Simulation summary

a-SiOCN (11 at.% H, Si40O40N18C10H14 supercell), reaction Si-C + CH3OH → Si-OCH3 + H-C of one molecule with one Si-C bond, single representative site, bond length 1.86 Å, nearest neighbors 2 O, 1 N and 1 C for the attacked Si and 2 H and 2 Si for the leaving C, whose other bonds lie at 109°, 110° and 112° to the breaking bond by PBE0-D3(BJ) on r2SCAN+rVV10 geometries (remark: the same calculation in r2SCAN+rVV10 missed its lab check on reaction energies; the glass is a bond-switching model; other bonds change too) -> energy of reaction from the separated gas molecule and glass, negative when energetically favored 1.47 eV
diamond (C), W substitutional (W_C), overall spin moment 2 μB when the defect charge is 0, 1 μB when it is -1 by DD-r2SCAN (remark: such values missed their lab check) -> reorganisation energy λ for q = 0, starting at the q = -1 equilibrium geometry 0.03 eV, HR factor, q = 0, starting at the q = -1 geometry 0.35, effective phonon energy at charge 0, 0/-1 configuration coordinate 84 meV, reorganisation energy λ for q = -1, starting at the q = 0 equilibrium geometry 0.03 eV, HR factor, q = -1, starting at the q = 0 geometry 0.35, effective phonon energy at charge -1, 0/-1 configuration coordinate 84 meV
monoclinic HfO2 [P21/c], Os on Hf's site, charge +2, spin 1, about C1 symmetry, nucleus: Os with 7 O at 1.88 to 2.09 Å, part of the defect and with the most spin by PBEsol on HSE06 geometries (remark: transition-metal guests' couplings missed their lab check; much of the isotropic part may be the PAW potential's error; the PAW potential made test molecules' isotropic parts too large; the orbital term is left out, and may be large; the isotropic part lacks core polarization) -> isotropic hyperfine interaction constant for the osmium-189 nucleus -190 MHz
non-polar orthorhombic (Pbcn) Hf0.75Zr0.25O2 with Ga on 6.25% of the cation sites and compensating vacancies on 1.56% of the O sites, stress-free, one quasi-random Hf23Zr7Ga2O63 cell by PBEsol (remark: not checked against measurements) -> energy referenced to the polar Pca21 structure 67.4 meV per formula unit
bixbyite Y2O3, Ge–Ge complex (Ge_Y–Ge_Y), charge +1, spin 1/2, on the Y site with 6 O at a mean 2.28 Å and the Y site with 6 O at a mean 2.28 Å, about C1 symmetry, nucleus: Ge with 4 O at 1.77 to 1.81 Å, part of the defect, 3.89 Å from the atom with the most spin by DD-PBE0 on HSE06 geometries (remark: this charge is never the stable one; the isotropic part lacks core polarization) -> a_iso(⁷³Ge) -0.85 MHz, b(⁷³Ge) (hyperfine tensor with A∥ = a + 2b) -0.07 MHz
amorphous oxide with a metal composition of In:Ga:Zn = 1:1:4, O atom (bonded to 2 Ga and 1 Zn; 3.00 Å from the defect) at interstitial H (charge -1; as a hydroxyl; nearest metals Zn at 2.3 Å, Zn at 2.5 Å, Zn at 2.5 Å, Zn at 2.6 Å and Zn at 2.9 Å) by LAK on r2SCAN geometries (remark: such values missed their lab check; a learned potential made the glass; metals trap two of the electrons, and in HSE06 such forms are almost never as stable as charge +1; includes a lasting rearrangement of the glass) -> C_Q (e²qQ/h) of ¹⁷O 4.62 MHz
otherwise uncovered (10-10) surface of GaN, reaction H2(g) + Cl* → H* + HCl(g) (exchange with a surface group; the molecule's H atom bonds to the surface group's Cl atom, and the rest of the molecule stays on the surface) at a surface Ga atom, adjacent N-H group, surface supercell of 1.32 nm² by ωB97M-V//r2SCAN+rVV10 (remark: not checked against measurements; the products lie above the transition state; the saddle covers only part of the step) -> ΔE‡ (from the adsorbed state) 0.64 eV, transition-state energy relative to the separated reactants 0.43 eV, energetic span δE, max(Ej − Ei) with state j after state i, desorption included 1.40 eV
an interstitial O2 molecule in amorphous In-Ga-Zn oxide (In:Ga:Zn = 1:4:1), mean over sites beside voids by r²SCAN (remark: a learned potential made the glass; not checked against measurements, and a related check on crystals missed) -> (0/2-) defect level below the bottom of the conduction band 0.56 eV, (0/-) defect level below the bottom of the conduction band 0.58 eV, (-/2-) defect level below the bottom of the conduction band 0.53 eV
aqueous oxidation of the Si-H bond of SiH(NH2)2-H (a cluster model of H-rich nitride or polysilazane) by H2O2, 3 additional explicit water molecules, 1 M etchant, stepwise oxidation by r2SCAN-D4/SMD//B3LYP-D4 (remark: this method missed its lab check; the change with temperature is unreliable) -> log10 of the reaction rate per bond in 1/s from the Eyring equation at 80 °C with 1 M etchant 3.1
(101) surface of α-cristobalite SiO2 with 4.9 fluorine atoms per square nanometer, etch step (*O)2SiF2 + Cl2(g) → (*O)SiClF2 + *OCl (Cl2 breaking the Si-O back bond; once the site has reacted with 1 HF), 1.63 nm² surface cell by r2SCAN+rVV10 -> pre-reaction highest occupied energy level of the slab with respect to vacuum -9.26 eV, lowest unoccupied orbital energy of the initial slab on the absolute vacuum scale -2.27 eV, change in surface-normal dipole per cell with products adsorbed vs. the pre-reaction surface (outward positive) 0.07 e Å
hydroxylated anatase TiO2(001) at a terminal OH coverage of 4.7 nm⁻², surface Ti atom (bonded to 5 O, and to N of the adsorbate; 1.6 Å below the adsorbate-free surface's top heavy atom) beside intact adsorbed benzotriazole, surface coverage 0.78 nm⁻² by PBEsol ΔSCF on r2SCAN+rVV10 geometries (remark: its lab check passed, but had no case like this; the real surface's full reconstruction is left out; less sure for a transition metal in a compound) -> titanium 2p3/2 core-electron binding energy shift (ΔCEBE) from the same level in the substrate 0.01 eV
periclase (MgO), substitutional Rh on the Mg site (Rh_Mg), overall spin moment 0 μB when the defect charge is +1, 1 μB when it is 0 by HISS -> configuration-coordinate difference ΔQ between the q = +1 and q = 0 equilibrium geometries 1.57 amu^½ Å, maximum displacement of any atom between the q = +1 and q = 0 geometries 0.22 Å